According to r²SCAN+rVV10, Sn2ZrO6 (P42/mnm) has a volume of 12 Å³/atom.

At the DFT (r2SCAN) level, Rh3Zr2Si (R-3m) shows a magnetic moment of 0.0 μB/atom.

According to r²SCAN+rVV10, manganese(IV) chloride (P2/c) has a density of 2.88 g/cm³, an energy above competing phases of 0 meV/atom and a cohesive energy of 2.92 eV/atom.

At the hybrid DFT (HSE06) level, Ca2BN2Cl (R-3m) shows a magnetic moment of 0.0 μB/atom.